formula & space group & case & method & remark & result \\
\hline
(11-20)-oriented Al₂C₂TaTi₃ surface & P3m1, no. 156 & 4.6 Å thick & r2SCAN meta-GGA & - & average DOS within approximately ±0.2 eV of the Fermi level 0.685 states/eV per atom \\
Ag₂Al₅Ni & R3m, no. 160 & - & DFT-LDA & - & average DOS within approximately ±0.2 eV of the Fermi level 0.428 states/eV per atom \\
Si₂Te & Cmcm, no. 63 & two-dimensional crystal, 1 monolayer & DFT-LDA & - & average DOS within approximately ±0.2 eV of the Fermi level 0.139 states/eV per atom \\
(11-20)-oriented Nb₂Ru surface & P-3m1, no. 164 & 9.0 Å thick & WC & - & average DOS within approximately ±0.2 eV of the Fermi level 0.911 states/eV per atom \\
BaO₆PdSb & P312, no. 149 & - & HSE06 hybrid DFT & - & average DOS within approximately ±0.2 eV of the Fermi level 0.507 states/eV per atom \\
(010)-oriented LaMg₂Pt surface & Cmcm, no. 63 & 10.3 Å thick & rev-vdW-DF2 & - & average DOS within approximately ±0.2 eV of the Fermi level 0.620 states/eV per atom \\
(100)-oriented AgMgSr surface & P4/nmm, no. 129 & 11.3 Å thick & TM & - & average DOS within approximately ±0.2 eV of the Fermi level 0.630 states/eV per atom \\
(001)-oriented GeNiZr surface & P4/nmm, no. 129 & 12.8 Å thick & HSE06 hybrid DFT & - & average DOS within approximately ±0.2 eV of the Fermi level 0.214 states/eV per atom \\
Co₄NiPt₅ & P4/mmm, no. 123 & - & r2SCAN meta-GGA & - & average DOS within approximately ±0.2 eV of the Fermi level 0.845 states/eV per atom; near-EF spin polarization -64.13 %; largest local magnetic moment (spin contribution) 2.182 Bohr magnetons \\
Ca2AuGe2 & C2/m & (010) surface, 8.9 Å film & r2SCAN+SOC & - & average DOS within approximately ±0.2 eV of the Fermi level 0.358 states/eV per atom \\
(110)-oriented MoNb₂W₂ surface & Fmm2, no. 42 & 7.8 Å thick & r2SCAN+SOC & - & average DOS within approximately ±0.2 eV of the Fermi level 0.877 states/eV per atom \\
V2MoAu & - & (100) film, about 9 Å thick (on the ordered crystal's own axes) & HSE06 hybrid DFT & doubtful: the cells may be in different spin or electronic states, so their differences needn't come from the stated change & average DOS within approximately ±0.2 eV of the Fermi level 0.559 states/eV per atom \\
(110)-oriented full-Heusler AlAu₂Sc surface & - & 9.2 Å thick & DFT (PBEsol) & - & average DOS within approximately ±0.2 eV of the Fermi level 0.484 states/eV per atom \\
InRh₂Zr₂ & P4/mbm, no. 127 & - & HSE06 hybrid DFT & - & average DOS within approximately ±0.2 eV of the Fermi level 0.478 states/eV per atom \\
AgMg₆Pt₅ & - & (001) thin film, ~14 Å thick ({101} of the parent tetragonal lattice), outermost Mg replaced by Zn & HSE06 hybrid DFT & - & average DOS within approximately ±0.2 eV of the Fermi level 0.240 states/eV per atom \\
(110)-oriented MoNbW₂ surface & Fm-3m, no. 225 & 9.0 Å thick & r2SCAN meta-GGA & doubtful & average DOS within approximately ±0.2 eV of the Fermi level 0.654 states/eV per atom \\
Ba4InO & I41/a & (001) surface, 13.5 Å film & r2SCAN meta-GGA & - & average DOS within approximately ±0.2 eV of the Fermi level 1.039 states/eV per atom \\
(100)-oriented SnZr₂ surface & P4/nmm, no. 129 & 8.1 Å thick & DFT (PBEsol) & - & average DOS within approximately ±0.2 eV of the Fermi level 1.306 states/eV per atom \\
(11-20)-oriented C₂GaSeTi₄ surface & P-6m2, no. 187 & 6.3 Å thick & r2SCAN+D3(BJ)-ATM & - & average DOS within approximately ±0.2 eV of the Fermi level 0.526 states/eV per atom \\
(100)-oriented AlNNiSc surface & P4/nmm, no. 129 & 9.9 Å thick & r2SCAN meta-GGA & - & average DOS within approximately ±0.2 eV of the Fermi level 0.484 states/eV per atom \\
(100)-oriented B₂CoLaRu surface & I-4m2, no. 119 & 5.6 Å thick & r2SCAN+rVV10 & - & average DOS within approximately ±0.2 eV of the Fermi level 0.553 states/eV per atom \\
Nb₄S₂Se₂Ta & C2/m, no. 12 & - & r2SCAN meta-GGA & - & average DOS within approximately ±0.2 eV of the Fermi level 0.474 states/eV per atom \\
Au3CuIn & P21/c & (110) surface, 8.7 Å film & r2SCAN meta-GGA & - & average DOS within approximately ±0.2 eV of the Fermi level 0.304 states/eV per atom \\
IrS₄Sn & C2/m, no. 12 & - & r2SCAN+SOC & - & average DOS within approximately ±0.2 eV of the Fermi level 0.713 states/eV per atom \\
(110)-oriented BaMg₃ surface & Fm-3m, no. 225 & 22.0 Å thick & r2SCAN meta-GGA & - & average DOS within approximately ±0.2 eV of the Fermi level 0.676 states/eV per atom \\
(110)-oriented Co₅V₄ surface & I4/mmm, no. 139 & 10.7 Å thick & r2SCAN meta-GGA & - & average DOS within approximately ±0.2 eV of the Fermi level 1.147 states/eV per atom \\
(101)-oriented AgY₃Zn₂ surface & P4/mmm, no. 123 & 13.4 Å thick & DFT (PBEsol) & - & average DOS within approximately ±0.2 eV of the Fermi level 0.960 states/eV per atom \\
Sc4TiN4 & I4/m & (100) surface, 10.4 Å film & HISS & - & average DOS within approximately ±0.2 eV of the Fermi level 0.255 states/eV per atom \\
Co4PdNi & Amm2 & (010) surface, 6.4 Å film & r2SCAN meta-GGA & - & average DOS within approximately ±0.2 eV of the Fermi level 0.804 states/eV per atom; near-EF spin polarization -64.02 %; largest local magnetic moment (spin contribution) 2.197 Bohr magnetons \\
Bi₇La₃ & Cmmm, no. 65 & - & HSE06 hybrid DFT & - & average DOS within approximately ±0.2 eV of the Fermi level 0.452 states/eV per atom \\
(11-20)-oriented AuGaZr surface & P-6m2, no. 187 & 8.7 Å thick & r2SCAN meta-GGA & - & average DOS within approximately ±0.2 eV of the Fermi level 0.669 states/eV per atom \\
AuIn₂Ni & - & (11-20) thin film, approximately 8 Å thick & r2SCAN meta-GGA & - & average DOS within approximately ±0.2 eV of the Fermi level 0.420 states/eV per atom \\